Computed values

[DFT (PBE)] ScAlO3 perovskite (Pnma), (001) surface, 7.4 Å film: electron affinity χ = 2.87 eV
[r2SCAN meta-GGA] orthorhombic TiMo2(010) surface (Fmmm), 6.9 Å thick: calculated E_gap = 0.00 eV
[HSE06@PBE] wurtzite aluminium phosphide(10-10) surface, 10.0 Å thick: ionization energy = 6.15 eV
[PET-MAD-S 1.6 (machine-learned potential)] In3Ga2AsSb4 (Cm): average volume per atom = 31.1 A^3/atom
[DFT (PBE)] monoclinic WMoSi4 (C2/m): formation energy = -0.42 eV per atom
[PBE+D3(BJ)] TaWS3Se (P3m1), In substituting for Ta, 1 in 4: near-Fermi-level density of states (DOS, window half-width ≈ 0.4 eV) = 0.241 states/eV per atom
[DFT (PBE)] tetragonal Cs4NaLiSb2Cl12 (I4/mmm) (remark: doubtful: it includes the strain energy of another functional's geometry): ΔH_mix relative to Cs2LiSbCl6 (P4/mmm) and Cs2NaSbCl6 (P4/mmm) = -2.475 meV/atom
[DFT (PBEsol)] CoSn2 (I4/mcm), Al substituting for Sn, 1 in 16: near-Fermi-level density of states (DOS, window half-width ≈ 0.4 eV) = 0.549 states/eV per atom